DFT results

a (010)-oriented OsSn11Ba4O16 surface (P1) was studied in r²SCAN, where its surface formation energy equals 0.34 J/m2.

Within r2SCAN+rVV10, the (10-1) surface of Ba2TiO4 (P21/c) is found to have a surface formation energy of 0.84 J/m2.

Within r²SCAN, the (101) surface of Pt5Ge2 (P4/mmm) is found to have a surface formation energy of 1.32 J/m2.

Within r²SCAN, the (101) surface of Zr3Pt4Sb4 (I-42m) is found to have a surface formation energy of 1.43 J/m2.

Within r²SCAN, the (11-3) surface of Ba2Rh2Pb (C2/c) is found to have a surface formation energy of 0.61 J/m2.

Within r²SCAN, a (213)-oriented Be4V surface (I4/mmm) is found to have a surface formation energy of 2.61 J/m2.

a (201)-oriented CdHgMg2Se4 surface (P-4m2) was studied in r2SCAN+rVV10, where its surface formation energy equals 0.55 J/m2.

Within r²SCAN, a (001)-oriented Pd2LaLi surface (Pmmn) is found to have a surface formation energy of 0.80 J/m2.

Within r2SCAN+rVV10, the (11-20) face of AlSe (aluminum monoselenide) (R3m) is found to have a surface formation energy of 0.87 J/m2.

a (102)-oriented GaCu2BO4 surface (I-4) was studied in r²SCAN, where its surface formation energy equals 0.81 J/m2.

Within r²SCAN, a (001)-oriented Cr4Al3Mg4LuS16 surface (P2/m) is found to have a surface formation energy of 0.73 J/m2.

Within r2SCAN+rVV10, a (114)-oriented scheelite-type barium tungstate surface is found to have a surface formation energy of 0.69 J/m2.

a (0001)-oriented PbTi3C2 surface (P6_3/mmc) was studied in r²SCAN, where its surface formation energy equals 1.32 J/m2.

a (10-1)-oriented Sr3In2As4O16 surface (P2_1/c) was studied in r²SCAN (remark: perhaps lowered by a distortion), where its surface formation energy equals 0.96 J/m2.

Within r²SCAN, the (001) surface of AgZn18W17N36 (P-6m2) is found to have a surface formation energy of 1.59 J/m2.

The (010) surface of Y7In3N2 (Cmmm) was studied in r2SCAN+rVV10, where its surface formation energy equals 0.82 J/m2.

Within PBEsol, a (211)-oriented A15 V3As surface is found to have a surface formation energy of 2.51 J/m2.

a (001)-oriented VTi4Si3 surface (I4/mcm) was studied in r²SCAN, where its surface formation energy equals 2.24 J/m2.

Within r2SCAN+rVV10, a (31-3)-oriented Au5Pd5Mn2 surface (C2/m) is found to have a surface formation energy of 1.57 J/m2.

Within r²SCAN, the (20-21) surface of DyAl3C3 (P63/mmc) (remark: may be polar) is found to have a surface formation energy of 1.96 J/m2.

Within r2SCAN+rVV10, a (001)-oriented Al3Ru surface (P4_2/mnm) (remark: may be polar) is found to have a surface formation energy of 2.13 J/m2.

a (111)-oriented ZrLiSb surface (P4/nmm) was studied in r²SCAN, where its surface formation energy equals 0.83 J/m2.

a (0001)-oriented Sn2CaBa3O6 surface (P-3m1) was studied in r²SCAN (remark: may be polar), where its surface formation energy equals 1.03 J/m2.

a (211)-oriented Au2NaSi surface (Pnma) was studied in r²SCAN (remark: perhaps lowered by a distortion), where its surface formation energy equals 0.58 J/m2.